* C14H32Cl8Fe2N4O6 (space group No. 2): r2SCAN+rVV10 hole mass (along b) 20 m_e
* SrTe (space group P63/mmc): r2SCAN+rVV10 hole mass (in the ab plane) 0.55 m_e, hole mass (along c) 0.74 m_e